Computed values

r²SCAN run on zinc orthosilicate-II finished: magnetization M = 0.00 μB per atom